CLi2N2 [No. 139], +3% biaxial strain in the (001) plane, other dimensions held by HSE06 => calculated energy band gap 4.8 eV
rhombohedral perovskite KNbO3, -2.25% biaxial strain in the (0001) plane by LAK => strain energy 13.31 meV atom⁻¹, mean in-plane stress σ_∥ (positive = tensile) -6.798 GPa
NSSc2 [No. 123] by rSCAN (remark: doubtful) => average DOS within approximately ±0.4 eV of the Fermi level 0.256 states/eV per atom
CuSn [No. 194], on the lattice of AlCu by PET-MAD-S 1.6 (machine-learned potential) => bulk modulus B_0 326 GPa